Simulation summary

According to GGA-PBE, SnGeO4 (space group P2_1/c) has a formation energy of -1.47 eV per atom. According to SevenNet-l3i5 (machine-learned potential), the niobium molybdenum boride NbMoB4 (space group P6/mmm) has a formation energy of -0.49 eV per atom.